Simulation summary

HSE (33% exact exchange) defect energies in mass action run on ZnTe co-doped with 10^16.3 cm⁻³ Li and 10^20.7 cm⁻³ S and grown at 770 °C with an anion share of 0.96 finished: log10 of the hole concentration in cm⁻³ = 17.35, common logarithm of the compensating charge per cubic centimetre = 12.41, supersaturation (μ − μ_sat) = -0.117 eV
Our DFT code (r²SCAN) run on 10^17.7 cm⁻³ Al-doped 4H-SiC from growth at 1870 °C and anion share 1 finished: log10 of the hole concentration in cm⁻³ = 17.24, common logarithm of the compensating charge per cubic centimetre = 12.23, supersaturation (μ − μ_sat) = -1.80 eV
Our DFT code (r²SCAN) run on silicon containing 10^20 gallium atoms per cm³ and grown at 500 °C finished: log10 of the hole concentration in cm⁻³ = 20.00, supersaturation (μ − μ_sat) = 0.312 eV
VASP (PBEsol) run on niobium-doped WSe2 with a dopant concentration of 10^20.65 cm⁻³, grown at 1100 °C and anion share 0.6 finished: log10 of the hole concentration in cm⁻³ = 20.65, acceptor level above the valence band maximum = 0.0789 eV, log10 dopant solubility [cm^-3] = 21.23, supersaturation (μ − μ_sat) = -0.415 eV